Calculated properties

| Crystal | Space group | System | Theory | Remark | Result |
|---|---|---|---|---|---|
| Ni3PtGeSi3 | Pm | -1.2% isotropic strain within the (001) plane | DFT (PBE) | - | lattice parameter a 5.284 Å; lattice parameter b 3.411 Å; c 5.885 Å; density ρ 8.266 g cm⁻³; average nearest-neighbor distance ⟨dNN⟩ 2.334 Å; minimum distance from Si to its nearest neighbors 2.262 Å |
| MnHfSr2O6 | P4/mmm | +2.4% isotropic strain within the (001) plane | DFT (PBEsol) | not the ground state | lattice parameter a 4.084 Å; c 7.716 Å; density ρ 6.512 g cm⁻³; average nearest-neighbor distance ⟨dNN⟩ 2.109 Å; minimum distance from Hf to its nearest neighbors 2.042 Å; distance from Hf to its farthest first-shell neighbor 2.042 Å |